Calculated properties

Compound; Space group; System; Theory; Remark; Result
the second transition state in the aqueous cleavage of the Si-N bond of Si(OH)3-NHSiH3 (a cluster model of silicon nitride) by water; -; "2 further explicit waters, in pure water, associative path; at this point: Si-N breaks"; ωB97M-V/SMD//B3LYP-D4; -; "WBI of the Si–N bond to the leaving group 0.21; central Si atomic charge (IAO) 1.89 e; IAO charge on the leaving N -0.97 e"
Q³ α-cristobalite SiO2(101) surface (4.9 SiOH nm⁻²); -; band of the O-H stretch of OH bonded to Si (one mode per cell) at the reacting site after the step Ge-O-H* + HfCl4 → Ge-O-HfCl3* + HCl (earlier: GeCl4 binds at O-H and loses Cl as HCl, then H2O replaces the grafted group's Cl with OH, releasing HCl (three times)), 1.6 nm² cell; DFT (PBEsol); "not checked against measurements; the product may have lower forms; rough, from few k-points"; sum of the two in-plane components of the infrared intensity per cell 420 km/mol
SiHCl3* → SiHCl2* + Cl* step on a CoSi(100) slab with Co/Si termination and 0.6 iPr-dad per nm² already adsorbed; -; 1.56 nm² cell, iPr-dad: 1,4-diisopropyl-1,4-diazabutadiene; RPBE//rev-vdW-DF2; not checked against measurements; ΔEr (each adsorbed species calculated separately) -0.01 eV
ferroelectric o-phase (Pca21) ZrO2 (001) layer between two grounded Mo (110) contacts; -; 8 cation planes thick, bcc Mo strained to fit the film, abrupt single-domain model, polarization counted from cubic fluorite, with 1/2 N added for each outermost cation at its top interface, polarized toward the top interface; r2SCAN+rVV10; "not checked against measurements; includes any change in the interface's reconstruction"; formation energy with respect to the stoichiometric interface and N2 at 0 K, without corrections -1.98 eV per N added
wurtzite aluminum nitride; P63mc, no. 186; Si_Al-Sc_Al complex, charge 0, spin 1/2, about C1 symmetry, nucleus: Al with 4 N at 1.87 to 1.90 Å, 5.29 Å from the atom with the most spin; r2SCAN on HSE06 geometries; -; "²⁷Al nuclear quadrupole coupling constant (NQCC) 2.48 MHz; Voronoi atomic spin population ρ 0.007 electrons"
HCO adsorbed on Mo(321) precovered with 3.0 (CH3)3CN per nm²; -; 1.67 nm² cell; r2SCAN+rVV10//rev-vdW-DF2; "the same calculation in rev-vdW-DF2 missed its lab check on clean surfaces; the layer has a lower arrangement that the search missed; the search may have missed a lower arrangement of the layer; the clean surface's cell may differ in width"; ΔE_ads relative to the clean surface (positive = weaker adsorption) 0.19 eV
hydroxylated β-Ga2O3(010), with 5.8 terminal OH and 5.8 bridging OH per nm²; -; "reaction O-GaMe2* + H2O2 → O-GaMe(OMe)* + H2O (oxidant's insertion; following O-H* + GaMe3 → O-GaMe2* + CH4; the grafted Ga is bonded to one O and one OH of the surface), 1.37 nm² cell"; r2SCAN+rVV10; not checked against measurements; "precursor-state adsorption energy before reaction (negative = bound) -1.07 eV; ΔE_rxn from the separated reactants to the separated products -4.11 eV; E_rxn at the most stable site found (separated products vs. separated reactants) -4.19 eV; reaction energy excluding product desorption (separated reactants to adsorbed products) -4.97 eV; energy cost of desorbing the gaseous product from the surface 0.86 eV"
Sn at the Ru/TiN coincidence phase boundary, (0001) plane of Ru against the N-terminated (111) plane of TiN; -; one solute atom per 1.01 nm², matched at 16:13 surface cells, rotated by 13.9°, TiN strained by 0.3% and 0.3%; r2SCAN meta-GGA; "not checked against measurements; an idealized interface, with no sites tried inside the TiN"; E_seg^FS, solute from a bulk substitutional site in Ru to the Ru fracture surface (negative = binding) -2.46 eV
dissociation of adsorbed Al(CH3)2Cl into adsorbed Al(CH3)2 and Cl on CO-precovered Al/Ni-terminated NiAl(110) (8.5 CO/nm²); -; 0.94 nm² cell; RPBE//rev-vdW-DF2; "the saddle has no imaginary mode on a rigid slab; it binds differently on the clean surface"; ΔΔE_TS (covered − clean, each vs. gas phase) 1.17 eV
rock-salt magnesium oxide; -; Na_Mg-Ga_Mg complex, charge -1, spin 1/2, about C2v symmetry, nucleus: Ga with 6 O at 2.08 to 2.29 Å, part of the defect and with the most spin; PBEsol on HSE06 geometries; "this charge is never the stable one; the isotropic part lacks core polarization"; "gallium-69 contact hyperfine constant 6438 MHz; axial hyperfine coupling constant b of ⁶⁹Ga (with A∥ = a + 2b) 3.85 MHz"
the aqueous cleavage of the Hf-O bond of Hf(OSiH3)2(OH)-OSiH3 (a cluster model of a silicate of Hf) by F⁻; -; 3 further explicit waters, etchant at 1 mol/L, a path on which the metal first binds the new group; B3LYP-D4/C-PCM; "this method missed its lab check; the metal has fewer neighbors than in many solids, so may react far more easily than its film; the metal may hold too few waters; ωB97M-V's barriers on metals are below measured ones; forms with a further bridge, which can be much lower, were left out"; increase in Gibbs energy at 25 °C across the pair of points setting the barrier in ωB97M-V 53.6 kJ/mol
ruthenium; P63/mmc, no. 194; Si adatom on the (0001) surface, unreconstructed, with the A step (close-packed, with a square microfacet), on the vicinal (01-19) surface with terraces 10.5 Å wide on average, between A and B steps in turn, one Si per 8.1 Å of step; RPBE on rescaled PBEsol geometries; the same calculation in r2SCAN+rVV10 missed its lab check; "step binding energy (most stable step site vs. most stable terrace site, positive if the step is favored) 1.05 eV; step energy change Δβ per unit length (Si moved from terrace to step) -128 meV/Å; log₁₀(θ_step/θ_terrace) for the most favorable step and terrace sites in the dilute Boltzmann limit at 25 °C 17.7; log₁₀(θ_step/θ_terrace) for the most favorable step and terrace sites in the dilute Boltzmann limit at 200 °C 11.1; log₁₀(θ_step/θ_terrace) for the most favorable step and terrace sites in the dilute Boltzmann limit at 400 °C 7.8"
the reaction CHCCCHCHO* + O* → CHCCCHCO* + OH* on Rh(100); -; -; rev-vdW-DF2; -; "TS C···H distance (bond cleavage) 1.40 angstrom; TS H···O distance (bond formation) 1.21 angstrom; abs(ν_imag) at the TS, rigid slab 1410 cm^-1; q_Bader(ads) at the TS -1.31 e; zero-point energy contribution to the forward activation barrier -0.13 eV"
a Si vacancy with added 4 H near the interface of HfSiO4 on Si(001); -; 3.1 Å into the Si from interface 1, the upper (001) face of Si against HfSiO4; HISS; "one site in one model; shallow levels aren't counted"; q for all EF within the Si band gap 0.00 e
α-Al2O3 (surface orientation (0001), no adsorbates); -; ordered monolayer of the thiol C7H8S (R-SH → RS* + H*, R = benzyl, H* on a surface anion), 2.56 molecules per nm², 1 per cell; r2SCAN+rVV10 on rev-vdW-DF2 geometries; "this kind of calculation missed its lab check; such changes were mostly too negative"; coating-induced vacuum level shift without band bending -0.91 eV
dissociation of SiHCl3* into SiCl3* and H* on the Si-terminated C54 TiSi2(111) surface precovered with 10.3 Cl atoms/nm²; -; 1.36 nm² cell; harmonic transition-state theory on RPBE//rev-vdW-DF2; "the layer has a lower arrangement that the search missed; the barrier may be too high, as the path starts above the reactants' lowest state; the surface itself rearranges; counts from the reactant's rearranged layer; the top may be too high, as its layer is in a higher form than the reactant's; may include a further rebuilding of the surface; a lower path, on which other bonds change too, may exist; may be too fast, as any rise to the separated fragments isn't counted"; log10 of the probability of reaction per impinging gas molecule at 300 °C, provided the layer does not block it -20.8